Computed values

r2SCAN gives Ga<sub>4</sub>Al<sub>4</sub>ON<sub>7</sub> in No. 8 (far pair) a shortest O···O pair distance d<sub>min</sub> of 5.137 Å.
PBEsol gives K<sub>3</sub>Cd<sub>3</sub>OCl<sub>8</sub> in No. 1 (far pair) a shortest O···O pair distance d<sub>min</sub> of 4.047 Å.